Task: estimate the derived from the RPA on the volume (on PBEsol's orbitals) result for La2CdGeO6 (space group R-3).
Answer: theoretical density from the RPA equilibrium volume 7.16 g/cm³